Simulation summary

compound & space group & case & experiment & functional & remark & result \\
\hline
Cu2HgSnTe3Se & Cm & (20-1) surface & - & r²SCAN+rVV10 & - & surface energy 0.47 J/m² \\
Ba2GaN & Pnma & - & - & r²SCAN & - & density 5.13 g/cm³; energy above competing phases 23 meV/atom; cohesive energy 3.53 eV/atom; states at Fermi level 0.39 per eV per atom \\
In$_{3}$Fe & No. 136 & (1 0 2) slab, nonmagnetic calculation & - & DFT-LDA & - & surface energy 1.31 J/m² \\
GaNiHf$_{4}$ & No. 124 & (1 1 2) slab, nonmagnetic calculation & - & GGA-PBEsol & - & work function 3.88 eV \\
Sn$_{4}$Ni$_{4}$Dy$_{3}$ & No. 71 & - & - & r²SCAN & - & bulk modulus 103 GPa \\
Al$_{5}$Ni$_{2}$Zr & No. 139 & (0 0 1) slab, nonmagnetic calculation & - & r²SCAN & - & surface energy 2.00 J/m² \\
InAu$_{11}$Sr & No. 12 & - & - & r²SCAN & - & calculated band gap 0.00 eV \\
Pd$_{5}$Tb$_{2}$Ge$_{2}$ & No. 12 & - & - & r²SCAN & - & shear modulus 46 GPa; Young's modulus 123 GPa \\
stannite copper cadmium germanium sulfide & - & - & - & r²SCAN+rVV10 & - & shear modulus 29 GPa; Young's modulus 78 GPa \\
Ca5Ge2As6 & Pbam & (130) surface & - & r²SCAN & - & surface energy 0.69 J/m² \\
rutile tin(IV) oxide & No. 136 & - & formation enthalpy -577.6 kJ/mol (298 K) & HSE & - & formation energy -1.69 eV per atom \\
MgZn23Ga24O24N24 & Cm & - & - & r²SCAN & - & magnetic moment 0.00 μB per atom \\
IrZr & No. 63 & (0 1 0) slab & - & RPBE & - & adsorption energy of H by RPBE -0.69 eV; adsorption energy of CO by RPBE -1.446 eV; adsorption energy of H less that of CO by RPBE 0.76 eV \\
double perovskite strontium aluminum niobate & - & - & - & HSE & - & formation energy -3.10 eV per atom \\
Ga$_{2}$Sc$_{6}$O & No. 164 & - & - & r²SCAN+rVV10 & - & shear modulus 58 GPa; Young's modulus 142 GPa \\
L11 CuNi & No. 166 & (01$\bar{1}$2) slab, slab: large & - & r²SCAN & - & adsorption energy of H by r2SCAN -0.66 eV \\
LaGeBO5 & P31 & - & - & HSE & - & calculated least direct gap 6.09 eV; calculated band gap with spin-orbit coupling 6.07 eV \\
SnFeAg$_{2}$Se$_{4}$ & No. 82 & - & SnFeAg2Se4 (phase not stated): formation enthalpy -252.4 kJ/mol (298 K, second of two phase regions, EMF of galvanic cells) & r²SCAN & - & formation energy -0.32 eV per atom \\
CuWGe$_{24}$Si$_{32}$P$_{6}$ & No. 1 & - & - & r²SCAN & - & largest atomic moment 0.24 μB; magnetisation 0.00 T; lead of parallel spins over the best other order -7 meV per magnetic atom \\
scheelite-type sodium cerium double molybdate & No. 82 & (1 1 2) slab & - & r²SCAN & - & surface energy 0.57 J/m² \\
LiMnI4 & P2/m & - & - & HSE & - & calculated band gap 0.00 eV \\
Fe$_{9}$Zr$_{2}$Er & No. 166 & (01$\bar{1}$2) slab & - & r²SCAN & - & surface energy 2.29 J/m² \\
cobalt monogermanide & No. 221 & - & - & r²SCAN & - & volume 12.2 Å³ per atom \\
Cd4Te3O11(TeO3) & P-1 & - & - & HSE & - & formation energy -1.07 eV per atom \\
CdMg$_{5}$S$_{6}$ & No. 157 & - & - & derived from HSE06, and from the study of self-trapping (r²SCAN+rVV10, with the carrier's self-interaction removed), with any spin-orbit correction & - & calculated band gap, with any spin-orbit shift, less the depth of the self-trapped hole's level 2.62 eV \\
NdH2Br & R-3m & - & - & r²SCAN+rVV10 & - & density 5.40 g/cm³; energy above competing phases -19 meV/atom \\
DyRbO$_{2}$ & No. 166 & - & - & r²SCAN & - & formation energy -2.98 eV per atom \\
AlV$_{2}$N & No. 194 & (20$\bar{2}$1) slab & - & r²SCAN+rVV10 & - & surface energy 2.26 J/m² \\
ordered Mg$_{0.2}$Hg$_{0.4}$Cd$_{0.4}$Te & No. 119 & N at an interstitial site (N$_{i}$) & - & the study of a defect (r²SCAN+rVV10, against HSE06's band edges) & - & defect's formation energy in mid-gap, under the growth that favours it 3.60 eV; interstitial's formation energy in mid-gap, from its element 2.57 eV \\
BaCuP & P63/mmc & (10-12) surface & - & r²SCAN & - & adsorption energy of whole CH4 in r2SCAN -0.18 eV \\
SnCdCu$_{2}$SeS$_{3}$ & No. 8 & (1 0 $\bar{1}$) slab & - & r²SCAN & may be polar & surface energy 0.48 J/m² \\
Sc$_{8}$C$_{2}$N$_{3}$ & No. 12 & - & - & r²SCAN & - & density 3.61 g/cm³; energy above competing phases 23 meV/atom; cohesive energy 6.01 eV/atom; states at Fermi level 0.31 per eV per atom \\